amorphous Si3N4, surface groups: 4.3 NH2/nm² + 4.3 NH/nm², MoO2Cl2 adsorbed on a full inhibitor layer of phenol (bound by phenol → C6H5O* + H*; 1.7 per nm²), less one molecule per cell,, supercell area 1.16 nm², p_gas = 10 Pa | transition-state theory on optB88-vdW//r2SCAN+rVV10 (remark: not checked against measurements; one patch of a glass that a learned potential made; the slab has a lower form; with estimated vibrations) | log10 of the equilibrium fractional coverage by the intact molecule at 400 °C, ignoring reactions -3.9
model SiOCH: methylated a-SiO2, 2.8 Si-CH3 nm⁻², 1.4 OH nm⁻², bis(ethylcyclopentadienyl)ruthenium adsorbed on a full inhibitor layer of methanesulfonic acid (bound by MeSO3H + OH* → CH3SO3* + H2O; 0.7 per nm²), supercell area 1.45 nm², p_gas = 10 Pa | transition-state theory on optB88-vdW//r2SCAN+rVV10 (remark: not checked against measurements; one patch of a glass that a learned potential made; the slab may have a lower form; with estimated vibrations) | log10 of the equilibrium fractional coverage by the intact molecule at 250 °C, ignoring reactions -6.8
clean Ru(0001) surface, bis(cyclopentadienyl)ruthenium adsorbed on a full inhibitor layer of pyridine (bound by pyridine → pyridine*; 2.5 per nm²), less one molecule per cell,, supercell area 1.57 nm², p_gas = 10 Pa | transition-state theory on optB88-vdW//r2SCAN+rVV10 (remark: not checked against measurements; with estimated vibrations) | log10 of the equilibrium fractional coverage by the intact molecule at 250 °C, ignoring reactions -5.5
clean W(110) surface, (ethylcyclopentadienyl)(pyrrolyl)ruthenium adsorbed, supercell area 1.13 nm², p_gas = 10 Pa | transition-state theory on rev-vdW-DF2//r2SCAN+rVV10 (remark: this method missed its lab check on desorption; crowded by its periodic images; the adsorbed molecule has a nearly broken bond) | log10 of the equilibrium fractional coverage by the intact molecule at 250 °C, ignoring reactions 0.0